Formula, Symmetry, System, Functional, Remark, Result
wurtzite BeO, P63mc, Li on Be's site next to a vacancy of Be, PBE0, Li_Be–v_Be(+1) can rearrange into a lower defect; Li_Be–v_Be can rearrange into a lower defect, (1+/0) donor level above the valence band 0.77 eV
diamond cubic Si, Fd-3m, Al_Si–Au_Si, hybrid DFT (HSE06), -, (1+/0) donor level above the valence band 0.16 eV; (1+/0) donor level below the conduction band 0.99 eV; (0/1−) acceptor level above the valence band 0.59 eV; (0/1−) acceptor level below the conduction band 0.55 eV; (1−/2−) double acceptor level above the valence band 0.99 eV; (1−/2−) double acceptor level below the conduction band 0.16 eV